First-principles data

At the MACE-MPA-0 (machine-learned potential) level, LiAgSO4 (I-4) shows a lowest ω_opt(Γ) (< 0 if imaginary) of 68.67 cm⁻¹.

At the DFT (r2SCAN) level, In1 N6 Sc2 Y3 (C2/m) (uniaxial [010] strain of +3.6%) shows a strain energy of 13.10 meV/atom and a uniaxial tensile stress (negative in compression) of 8.260 GPa.

According to DFT (PBEsol), Pb1 Si5 Sn2 (Cmm2) has a D(E) averaged from about 0.2 eV below to about 0.2 eV above EF of 0.093 states/eV per atom, a GH of 33.58 GPa, an E_Hill of 85.65 GPa, a Poisson's ratio (Voigt–Reuss–Hill average) of 0.275, a polycrystalline longitudinal sound velocity of 4.757 km s⁻¹ and a vt (polycrystal) of 2.648 km s⁻¹.

According to DFT (r2SCAN), As1 Ba1 Co1 O6 (P312) (constrained to the BaRhAsO6 lattice) has a magnetic moment per atom of 0.22 μ_B/atom.